Crystal  Symmetry  System  Theory  Remark  Fault energy [mJ/m²]
silicon carbide (SiC)  P6_3mc  single Shockley stacking fault (1SSF) (3,1) on the (0001) plane, 4H polytype, Zhdanov numbers counted towards the Si face, under 3% tensile strain along the plane's normal, counting the work against that constant stress  LDA on r²SCAN geometries  not checked against measurements  15.6